First-principles data

We ran r2SCAN+U on orthorhombic VP₂O₇ (space group Fdd2, orthorhombic) (remark: the crystal is unstable) and found that its energy released on reaction with ice is 0.31 eV per molecule.